| compound | space group | functional | remark | highest zone-center phonon [cm⁻¹] |
|---|---|---|---|---|
| trigonal Cs3ClI2 | P-3m1 | GGA-PBEsol | without LO-TO splitting | 110 |